crystal & symmetry & functional & shear modulus [GPa] & modulus of elasticity [GPa] & expt. \\
\hline
α-NaAlO2 & R-3m & DFT-r2SCAN & 107 & 260 & - \\
SiTeS & C2/m, #12 & DFT-r2SCAN & 5 & 13 & - \\
Sn2HgCaAs4 & I-4, #82 & r2SCAN+rVV10 & 9 & 26 & - \\
Mn4YCaGe4 & P4/mmm, #123 & DFT-r2SCAN & 50 & 122 & - \\
Fe7Ga & I4/mmm & DFT-r2SCAN & 60 & 160 & - \\
AuSr2Sb & Fm-3m, #225 & DFT-r2SCAN & 24 & 60 & - \\
rocksalt SnSe & - & DFT-r2SCAN & 32 & 80 & SnSe (Pnma): shear modulus 9.7 GPa (ultrasonic pulse echo); SnSe (α, Pnma): Young's modulus 39 GPa \\
FeNi3Al2 & P-3m1 & DFT-r2SCAN & 51 & 139 & - \\
CdSnGeAsP & I41md & r2SCAN+rVV10 & 23 & 61 & - \\
ZnLi2SiTe4 & I-4, #82 & r2SCAN+rVV10 & 14 & 36 & - \\
CoO2 & C2/m, #12 & r2SCAN+U+rVV10 & 54 & 142 & - \\
GaRa2SbS5 & Pnma, #62 & r2SCAN+rVV10 & 18 & 44.8 & - \\
Al12Ru & Im-3, #204 & DFT-r2SCAN & 69 & 169 & - \\
ZnCu2Cl4 & I-42m, #121 & DFT-r2SCAN & 10 & 26 & - \\
NiHfY & P4/nmm, #129 & DFT-r2SCAN & 36 & 95 & - \\
Sn2Ni4Sr & I4/mcm, #140 & DFT-r2SCAN & 38 & 103 & - \\